Computed values

We ran r2SCAN on a neutral S-on-Ni antisite defect in gersdorffite-P213 (NiAsS) (24-atom cell, from the pure elements) and found that its E_form is 2.4 eV.
When a neutral Ta-on-Hf antisite defect (site 2 of 2) in Hf3TaSe8 (No. 164) (36-atom cell, from the pure elements) is calculated with PET-OMAD-S (machine-learned potential) (remark: doubtful: it includes the strain energy of another functional's geometry), the E_form is 1.8 eV.
When a neutral Ta vacancy in TaMn2Si (Fm-3m) (32-atom cell, from the pure elements) is calculated with PBEsol, the E_form is 2.7 eV.
When a neutral Sc vacancy defect in ScZn2 (No. 194) (36-atom cell, Zn-rich) is calculated with SevenNet-l3i5 (machine-learned potential), the E_form is 0.5 eV.
We ran PET-OMAD-S (machine-learned potential) on a neutral Ge vacancy (next to 2 Si and 2 Sn) in SnGe2Si7 (Imm2) (50-atom cell, from the pure elements) and found that its E_form is 1.5 eV.
When a neutral native Ca interstitial in Ca2Cu3ZnGe4 (No. 115) (30-atom cell, from the pure elements) is calculated with HSE06 (remark: doubtful: it includes the strain energy of another functional's geometry), the E_form is 3.0 eV.
We ran PBEsol on a neutral Ga vacancy defect (next to 2 N) in Ga5NAs4 (No. 44) (30-atom cell, from the pure elements) and found that its E_form is 2.3 eV.
We ran MACE-MPA-0 (machine-learned potential) on a neutral C vacancy defect (next to 6 Nb) in HfNbInC (No. 164) (32-atom cell, from the pure elements) and found that its E_form is 2.5 eV.
We ran N12 on a neutral native Rb interstitial in RbMg4Sb3 (No. 166) (32-atom cell, from the pure elements) and found that its E_form is 1.4 eV.
We ran HSE06 on a neutral Sn vacancy defect (site 1 of 2) in PbCdSn2Se4 (No. 6) (32-atom cell, from the pure elements) (remark: doubtful: it includes the strain energy of another functional's geometry) and found that its E_form is 0.4 eV.
When a neutral Se vacancy defect in Li2TlAlSe4 (No. 82) (32-atom cell, from the pure elements) is calculated with SOGGA (remark: doubtful: it includes the strain energy of another functional's geometry), the E_form is 2.0 eV.
When a neutral Au vacancy defect in FrAuSe (No. 63) (24-atom cell, from the pure elements) is calculated with r2SCAN, the E_form is 1.2 eV.
We ran PBEsol on a neutral interstitial H atom in HfIr6Ga5 (No. 71) (24-atom cell, from the pure elements) and found that its E_form is 0.7 eV.
When a neutral Pt vacancy defect (next to 5 Pd and 7 Pt) in Pt4Pd3 (No. 71) (35-atom cell, Pd-rich) is calculated with SevenNet-l3i5 (machine-learned potential), the E_form is 0.8 eV.
We ran r²SCAN+D3(BJ) on a neutral Zn vacancy defect in ordered Hg0.75Zn0.25Se0.5Te0.5 (No. 160) (32-atom cell, from the pure elements) and found that its E_form is 1.8 eV.
We ran WC on a neutral Hf vacancy defect in Hf4Mn (No. 87) (25-atom cell, Hf-rich) (remark: doubtful: it includes the strain energy of another functional's geometry) and found that its E_form is 2.8 eV.